| Crystal | Space group | Case | Functional | Remark | Energy measured from that of the C2/m ordering with an unlike-pair fraction of 52% [meV per atom] |
|---|---|---|---|---|---|
| Hf2Ti5N7 | C2/m | C2/m order with 48% unlike pairs | r²SCAN+rVV10 | doubtful: it includes the strain energy of another functional's geometry | -1.662 |
| Ti7C2N5 | C2/m | C2/m order with 43% unlike pairs | GFN1-xTB (tight binding) | - | 1.366 |